- (0 1 0)-oriented monoclinic CaBiO3 surface (space group P21/c), slab thickness = 12.0 Å: r²SCAN+D3(BJ) surface energy 0.83 J/m2
- Tl4InI5 (space group Immm), (010) surface, 6.9 Å film: GGA-PBEsol surface energy 0.08 J/m2
- (0 0 1)-oriented tetragonal LaIr4B4 surface (space group P42/n), slab thickness = 7.9 Å: r²SCAN surface energy 2.10 J/m2
- (11-20)-oriented trigonal SrSbAsO6 surface (space group P312), slab thickness = 7.7 Å: r²SCAN surface energy 1.15 J/m2